DFT results

With r2SCAN, we obtain for Ca₅CdCu₂ [Fmmm, orthorhombic] a unit-cell edge length a of 11.15 Å, a cell parameter along the b axis of 11.18 Å and a c-axis length of 14.73 Å.
Calculations on Zr substituting for Hf (3-fold site) in Hf4Bi2SbP [P-3m1] (6.25% Zr) with r2SCAN yield a density of states within about 0.4 eV of the Fermi energy of 0.298 states/eV per atom.